Calculated properties

We ran PBE on RhCoPt2 (C2/m, No. 12) (uniaxially strained by -2% along [001]) and found that its DOS within ~0.2 eV of E_F is 1.372 states/eV per atom, its mean Fermi speed is 3.079 10⁵ m/s, its spin polarization near the Fermi level is -16.39 % and its max. atomic spin moment m_s is 1.980 μ_B.

When Pb2InNbO6 (Amm2, No. 38) (+2% (100) biaxial strain, out-of-plane dimension fixed) is calculated with HSE06, the calculated direct gap E_g,dir is 3.870 eV.